First-principles data

BeIn2S4(100) surface (I-4) by r2SCAN -> surface energy 0.54 J/m2
ordered Ta2.5Nb0.5Ir2PtAl2Sb (Amm2), neutral Pt vacancy by r2SCAN -> M_tot(with vacancy) − M_tot(pristine) 0.00 Bohr magnetons
RbTi3N4 (R-3m) by r2SCAN -> compression modulus 179 GPa
Sr3AlO4F (P4/nmm), (001) surface by r²SCAN+rVV10 -> semilocal electron affinity χ = E_vac − EC 0.05 eV, ionization potential (semilocal DFT) 3.49 eV
Cu3PO4 (P-43n) by r²SCAN+U -> volume per atom 10.8 Å3/atom
W9PoO30 (P-1) by r²SCAN+U -> ρ 7.40 g/cm³, formation energy ΔEcp relative to the most competing phases 43 meV atom⁻¹
Co2GaGe2 (P-3m1) by r2SCAN -> compression modulus 154 GPa
CsPmTe2 (R-3m) by r²SCAN+rVV10 (remark: 4f moments left out) -> net magnetization 0.00 Bohr magnetons per atom